r2SCAN-D4//ωB97X-D3(BJ) predicts that the gas-phase dissociative ionization e⁻ + GeCl3(NHtBu) → GeCl3⁺ + NHtBu + 2 e⁻ (remark: not checked against measurements) has a minimum energy thermochemically required for the reaction at 0 K of 11.67 eV.